Simulation summary

Q: What does r2SCAN give for YbPdGa (Pnma)?
A: The single-crystal elastic constant C11 is 109 GPa, the single-crystal elastic constant C12 is 62.5 GPa, the single-crystal elastic constant C13 is 64.7 GPa, the single-crystal elastic constant C22 is 129 GPa, the single-crystal elastic constant C23 is 94.8 GPa and the single-crystal elastic constant C33 is 128 GPa.

Task: estimate the r2SCAN result for TaVWMo (F-43m, No. 216).
Answer: optical dielectric constant (real part, 633 nm) 2.4 and optical dielectric constant (imaginary part, 633 nm) 22